DFT results

Calculations on Si occupying one Hf site in a monoclinic HfO2(010) stack with W(110) top and bottom electrodes and extra O at an areal density of 5.6 nm⁻² (2.0 Å from the electrode surface plane at interface 1, coordinated by 6 O, 9.4×10¹³ cm⁻²) with HSE06 hybrid DFT (remark: one site in one model; includes another atom's leaving its site; includes a wider rearrangement of the stack; another form of the defect shifts it differently; only its sign was checked against measurements) yield a shift in electron barrier height (positive if the EWF increases) of 0.33 eV. With r2SCAN + a Boltzmann size-effect model, we obtain for L10 PtCd (single-crystalline, (111) top surface, in-plane current with I ⟂ [1-10], specularity parameter p = 0 at all surfaces) (remark: not checked against measurements; its bulk resistivity comes from a calculation that missed its lab check) a thin-film resistivity at 295 K and 5 nm thickness of 10.5 micro-ohm cm, a thin-film resistivity at 295 K and 10 nm thickness of 7.15 micro-ohm cm and a thin-film resistivity at 295 K and 20 nm thickness of 5.25 micro-ohm cm. With r2SCAN+rVV10, we obtain for SiCl4 on an otherwise clean Au(111) surface (molecular adsorption, coverage 0.86 nm⁻²) (remark: this method missed its lab check; the real surface's reconstruction is left out) an adsorption energy E_ads (negative = exothermic) of -0.56 eV. Calculations on Sb migration by the vacancy mechanism in 4H-SiC [P63mc] (path: the lowest for long-range travel within one plane, on Si's site, paired with a vacancy of Si, charge +1) with GGA-PBEsol (remark: not checked against measurements) yield a migration barrier of 6.45 eV.